Simulation summary

| compound | space group | system | theory | remark | result |
|---|---|---|---|---|---|
| GaLaO₆Sc₂ | R3 | - | PBE | - | lattice constant a 5.478 Å; lattice constant c 14.23 Å |
| ordered In₀.₅Ga₀.₅As₀.₅Sb₀.₅(11-20) | R3m | 8.8 Å thick film | LDA | - | electron affinity 4.10 eV |
| lithium niobite (LiNbO₂) | - | neutral native Li interstitial (Liᵢ), referenced to the elemental phases, 32 atoms per supercell, biaxial ε_∥ = +1% in (0001) | TPSS | doubtful: it includes the strain energy of another functional's geometry | formation energy 2.32 eV |
| O₂PbZn | P4mm | free-standing 2D crystal, 3 ML | r2SCAN+rVV10 | - | calculated smallest direct gap 1.727 eV |
| Ti8C5 | R-3m | neutral C vacancy (site 3 of 3), 26-atom cell, Ti-rich | PET-MAD-S 1.6 (machine-learned potential) | - | formation energy -0.16 eV |
| ordered YSc₀.₅In₀.₂₅Ga₀.₂₅N₂ | Cm | - | PET-OMat-S (machine-learned potential) | - | highest zone-centre vibration of the computed cell 599.0 cm⁻¹; energy of mixing from Y2ScInN4 and Y2ScGaN4 in the C2/m structure 2.801 meV/atom |
| chalcopyrite AgInS2 | I-42d | (110) surface, 8.4 Å film | PET-OMat-S (machine-learned potential) | - | surface energy 0.34 J/m² |
| RuCoSi2 | P21 | (100) surface, 4.6 Å film | PET-OMat-S (machine-learned potential) | - | surface energy 2.41 J/m² |